| Crystal | Case | Theory | Remark | Polarisation along the film normal at mid-thickness as a proportion of its bulk value [%] |
|---|---|---|---|---|
| a shorted capacitor of tetragonal (P4mm) PbTiO3 (001) between Pt(001) electrodes | 9 cation planes thick, ending in PbO, fcc Pt strained to fit the film, abrupt single-domain model | r²SCAN+rVV10 | not checked against measurements; the film is so thin that its interfaces distort its middle | 93 |